Calculations on the (100) surface of LiCa2InGe2 [Pnma] (ending in LiCa over CaIn) with r2SCAN yield a work function Φ of 2.37 eV. Calculations on a C interstitial (C_{i}) in Sc2CF2 [P-3m1, no. 164] with r2SCAN+rVV10 with HSE06 band edges yield a no. of unpaired electrons for defect charge -2 of 0.00. With r2SCAN+rVV10 with HSE06 band edges, we obtain for Ag incorporated on the Hg sublattice (Ag_{Hg}) in Hg(NO3)(OH) (mercury(II) hydroxide nitrate) [P21/c, no. 14] (assuming phase equilibrium with the bulk decomposition products) a defect formation energy E^f for a mid-gap Fermi level of 0.52 eV. With r2SCAN+rVV10 with HSE06 band edges, we obtain for Ta incorporated on the W sublattice (Ta_{W}) in 3R-tungsten diselenide a trap level Et − Ev (-/0) of 0.09 eV and a trap depth Ec − Et (-/0) of 1.45 eV. Calculations on Sn incorporated on the Bi sublattice (Sn_{Bi}) in Ta3Bi7O18 [P1, no. 1] (Wyckoff position 1a (0.9, 0.7, 0.41)) with HSE06 yield a trap level Et − Ev (-/+) of 1.69 eV and a trap depth Ec − Et (-/+) of 1.98 eV. Calculations on the (010) surface of SnBa2Te2Se2 [P21/m, no. 11] (Se termination above Ba2SnTe2) with r2SCAN+rVV10 yield a γ_surf of 0.39 J/m². With r2SCAN+rVV10, we obtain for the (01-111) surface of Ge3As2Se6 [R-3m] (ending in Se over Ge3As2Se4) a γ_surf of 0.31 J/m². Calculations on the (001) surface of TiS3 (titanium trisulfide) [P21/m, no. 11] (2 S termination above Ti, from the bulk band edges) with HSE06 yield an IP of 5.83 eV. Calculations on the (120) surface of wurtz-stannite HgCu2SiS4 (Si termination above CuS) with r2SCAN yield a γ_surf of 0.42 J/m². Calculations on Nb incorporated on the W sublattice (Nb_{W}) in WY6O12 [R-3, no. 148] with r2SCAN with HSE06 band edges yield a full width at half maximum of the emission band at 300 K for electron capture at charge 0 of 0.67 eV. Calculations on the (20-1) surface of TiCr2Te4 [C2/m, no. 12] (Te termination above Cr) with r2SCAN+rVV10 yield a Te surface-atom displacement along the outward normal, referenced to the slab center of 0.05 Å. With r2SCAN, we obtain for the (110) surface of Be12W [I4/mmm, no. 139] (2 Be termination above 2 Be and 2 Be and, on the other side, 2 Be termination above 2 Be and WBe2) a mean E_surf of 2.46 J/m² and a mean surface stress (fxx + fyy)/2 (tension positive) of 2.4 N/m. With r2SCAN, we obtain for InSb(P2O7)2 [Pna21] a calculated bandgap energy of 4.15 eV. With r2SCAN, we obtain for the (010) surface of GaVO4 [Cmcm] (ending in half a plane of Ga over 2 O) an ESS − EV (filled surface states) of 0.14 eV, an energy of the lowest unoccupied surface state below the CBM of 0.19 eV and an isotropic surface stress f (tensile positive) of -2.7 N/m. Calculations on a neutral S vacancy in KPr(SO4)2 [P-1] (site 2i at 0.28 0.8 0.95, S-rich) with r2SCAN yield a formation energy of 9.25 eV. Calculations on the (10-17) surface of Nb3Ta4 [R-3m, no. 166] (Nb3Ta4 termination above Nb3Ta4) with r2SCAN yield a work function Φ of 4.73 eV.